DFT results

Formula	Case	Theory	Remark	Hf 4f7/2 chemical shift referenced to the substrate's own Hf 4f7/2 line [eV]	Hf 4f7/2 core-level shift excluding final-state screening, relative to the same line of the substrate [eV]	Screening component of the substrate-referenced hafnium 4f7/2 binding-energy shift [eV]
bare monoclinic HfO2(001)	surface Hf atom (bonded to 6 O, and to O of the adsorbate; 1.1 Å below the adsorbate-free surface's top heavy atom) beside intact adsorbed N2O, coverage 0.95 per nm²	r2SCAN ΔSCF on r2SCAN+rVV10 geometries	its lab check passed, but had no case like this; the surface is metastable, as it has a lower form; less sure for a transition metal in a compound	0.18	0.05	0.13